Simulation summary

According to WC, Cd2 O1 S1 (#115) (remark: doubtful: it includes the strain energy of another functional's geometry) has a mixing energy relative to CdS and CdO in the F-43m structure of 53.65 meV atom⁻¹.